an O vacancy with added 2 H near the interface of amorphous Al2O3 on β-Ga2O3(-201), 3.3 Å into the β-Ga2O3 from interface 1
functional: r2SCAN
remark: one site in one model; a metastable level in HSE06; the same calculation in HSE06 missed its lab check
transition level above valence band of β-Ga2O3 (+1/0): 1.75 eV